DFT results

compound & symmetry & case & functional & density of states within about 0.2 eV of the Fermi energy [states/eV per atom] \\
\hline
Cu4Pd5W (1 1 0) surface & P4/mmm & 7.9 Å film & HISS & 0.346 \\
GaAg2Sr2 (0 1 0) surface & C2/c & 12.1 Å film & DFT-r2SCAN & 0.667 \\